Computed values

According to r2SCAN, KScF4 (space group Cmcm) has an energy of formation of -3.90 eV/atom.
At the r²SCANh level, KLi2Sb (space group R-3m, No. 166) shows a computed least direct gap of 1.45 eV, a density of 2.60 g/cm³ and an energy above competing phases of 7 meV/atom.
At the r²SCAN+rVV10 level, CsAgCd2P2 (space group C2/m, No. 12) shows a shear modulus of 13 GPa and a Young's modulus of 35 GPa.
At the r²SCAN with independent particles and HSE06's gap, where absorption reaches 1 per μm level, ilmenite-type CuVO3 (space group R-3, No. 148) (gap: HSE06, wavelength: 589, thickness: 500) (remark: by direct transitions alone, 0.03 eV above the indirect gap) shows a photon energy at which absorption reaches 1 per μm of 1.49 eV.
At the r²SCAN+rVV10 level, PdICl (space group Pca21, No. 29) shows an energy of formation of -0.46 eV/atom.
At the r²SCAN+U level, La2MgNiO6 (space group R-3, No. 148) shows an energy of formation of -2.83 eV/atom.
According to r²SCAN+rVV10, Ba2CoSb2 (space group Ibam, No. 72) has an energy of formation of -0.82 eV/atom.
According to r2SCAN, CsInO2 (space group R-3m, No. 166) has a net moment of 0.00 μB/atom.
At the r2SCAN level, K2CrS2 (space group Immm) shows an energy of formation of -1.18 eV/atom.
According to r2SCAN, alpha-V2O5 (space group Pmmn) has a shear modulus of 35 GPa and a Young's modulus of 88 GPa.
At the r2SCAN level, Ba3Sc4F18 (space group R3, No. 146) (no spin) shows a density of 4.19 g/cm³ and a cohesive energy of 5.76 eV/atom.
According to HSE06, SrLuO(PO4) (space group C2/c, No. 15) has a computed least direct gap of 5.19 eV.
At the r²SCAN+rVV10 level, bismuth triazide (space group P-1, No. 2) shows a density of 4.14 g/cm³, an energy above competing phases of 567 meV/atom and a cohesive energy of 4.05 eV/atom.
According to r2SCAN, La2MgZrO6 (space group P21/c) has a volume of 13.3 Å³/atom.
According to r2SCAN, Tl2FeVS4 (space group P4222, No. 93) has a largest atomic moment of 3.02 μB, a magnetisation of 0.00 T and a lead of parallel spins over the best other order of -3 meV per magnetic atom.
At the HSEsol level, KAuTe2 (space group Pmmm, No. 47) shows a computed band gap of 0.00 eV.